{"formula": "rhombohedral LaAlO3", "sg": "R-3c", "case": "Ca on La's site next to N on O's site, charge +2, atom: Ca with 1 N at 2.29 Å, 9 O at 2.34 to 2.87 Å and 1 Al at 2.88 Å, part of the defect", "xc": "DFT-r2SCAN", "QTAIM atomic charge of Ca in the ground state [e]": 1.58}
{"formula": "cubic metallic rhodium (Rh)", "sg": "Fm3̄m, #225", "case": "vacancy-mediated Ca diffusion, Rh-site substitutional–vacancy pair, vacancy also on the Rh site", "xc": "DFT-r2SCAN", "net atomic charge of Ca from Bader analysis, lowest-energy state [e]": 1.24, "magnetic moment of Ca in the lowest-energy state [Bohr magnetons]": 0, "relaxation volume Ω_rel of the lowest-energy state [Å^3]": 3.1, "minimum Ca-Rh distance in the ground state [Å]": 2.66}
{"formula": "monoclinic hafnium dioxide", "case": "Cuᵢ–Ca_Hf complex, charge -1, atom: Ca with 7 O at 2.27 to 2.37 Å and 1 Cu at 2.68 Å, part of the defect", "xc": "DFT-r2SCAN", "QTAIM atomic charge of Ca in the ground state [e]": 1.54}
{"formula": "cubic ruthenium monosilicide (RuSi)", "sg": "Pm3̄m, #221", "case": "Ca_Si defect", "xc": "DFT-r2SCAN", "QTAIM atomic charge q(Ca) [e]": 1.11, "Ca site moment, m(Ca) [Bohr magnetons]": 0, "V_rel [Å^3]": 7.8, "shortest Ca-Ru interatomic distance [Å]": 2.65, "shortest Ca-Si interatomic distance [Å]": 2.92}
{"formula": "single Ca atom on freestanding 1T-PtSe₂ monolayer with one Se vacancy in the top Se layer", "case": "landing site for approach from below", "xc": "r²SCAN+rVV10", "Bader effective charge of Ca, positive for electron loss [e]": 1.47, "atomic moment of calcium by Hirshfeld analysis [Bohr magnetons]": 0.00, "total magnetic moment [Bohr magnetons]": 0.0, "nearest-neighbor Ca–Se distance [Å]": 2.72, "nearest-neighbor Ca–Pt distance [Å]": 2.83}
{"formula": "tetragonal niobium trialuminide (NbAl₃)", "sg": "I4/mmm, #139", "case": "Ca_Nb defect", "xc": "DFT-r2SCAN", "QTAIM atomic charge q(Ca) [e]": 1.03, "Ca site moment, m(Ca) [Bohr magnetons]": 0, "V_rel [Å^3]": 13.1, "shortest Ca-Al interatomic distance [Å]": 2.79}
{"formula": "cubic trimolybdenum silicide (Mo₃Si)", "sg": "Pm3̄n, #223", "case": "Ca_Si defect", "xc": "DFT-r2SCAN", "QTAIM atomic charge q(Ca) [e]": 1.02, "Ca site moment, m(Ca) [Bohr magnetons]": 0, "V_rel [Å^3]": 10.7, "shortest Ca-Mo interatomic distance [Å]": 2.83}